Formula	Space group	Case	Method	Remark	Result
Mg3Cd3Se4Te2	P3m1	-	DFT-LDA	-	computed direct gap Eg,dir 0.507 eV
Hf3ZrS8	R-3m	+3.6% uniaxial strain along [1-100], other dimensions held	HSE06+D3	-	computed direct gap Eg,dir 1.920 eV; directionally averaged hole effective mass (harmonic mean) 0.845 m_e; uniaxial stress σ (positive in tension) 4.690 GPa
C4H12F4O2Se2Sn2	P-1	+1.2% uniaxial strain along [100]	HSE06+D3	-	computed direct gap Eg,dir 5.103 eV
In3GaTe4	-	2D sheet, +1.5% uniaxial strain along a shortest lattice vector	HSE06@PBE	-	computed direct gap Eg,dir 1.861 eV
TlPbCl3	Pnma	on the lattice of TlPbBr3	DFT (PBEsol)	doubtful: a control may not isolate what it is meant to, or may not be quite as described	computed direct gap Eg,dir 2.841 eV
CaCu2S2	P-3m1	-	HSE12s	-	computed direct gap Eg,dir 2.645 eV; directionally averaged hole effective mass (harmonic mean) 0.549 m_e
La2In2SeS5	Cm	on the lattice of Y2In2SeS5	B1WC	-	computed direct gap Eg,dir 1.686 eV
CsO2Cl	Cmcm	+3% biaxial strain in the (100) plane, other dimensions held	HSE06 hybrid DFT	-	computed direct gap Eg,dir 4.420 eV; directionally averaged hole effective mass (harmonic mean) 2.509 m_e; E(ε) − E(0) 2.443 meV atom⁻¹; mean in-plane stress (negative in compression) 0.711 GPa